Simulation summary

| Compound | Symmetry | Functional | Remark | Result |
|---|---|---|---|---|
| MnFe₃PtPd | Pmm2, No. 25 | PET-OMat-S (machine-learned potential) | doubtful: the cell is unstable against strain in DFT | shear modulus (Hill average) 90.40 GPa; Young's modulus (Hill average) 242.4 GPa; Poisson's ratio (Hill average) 0.341; longitudinal speed of sound in a polycrystal 5.730 km/s; transverse speed of sound in a polycrystal 2.816 km/s; elastic Debye temperature 403.3 K |
| BaCaAsBr | R3̄m, No. 166 | r2SCAN | - | shear modulus (Hill average) 13.63 GPa; Young's modulus (Hill average) 35.45 GPa; elastic constant C11 52.38 GPa; elastic constant C12 29.43 GPa; elastic constant C13 22.93 GPa |
| Mn₄GeC₂As | P6̄m2, No. 187 | MACE-MPA-0 (machine-learned potential) | - | shear modulus (Hill average) 45.59 GPa; Young's modulus (Hill average) 113.2 GPa; elastic constant C11 149.6 GPa; elastic constant C12 38.51 GPa; elastic constant C13 28.01 GPa; elastic constant C33 167.8 GPa |
| Sc3Zr2Co2 | C2/m | MACE-MPA-0 (machine-learned potential) | - | shear modulus (Hill average) 35.62 GPa; Young's modulus (Hill average) 93.05 GPa; Poisson's ratio (Hill average) 0.306; longitudinal speed of sound in a polycrystal 4.921 km/s; transverse speed of sound in a polycrystal 2.602 km/s; elastic Debye temperature 321.1 K |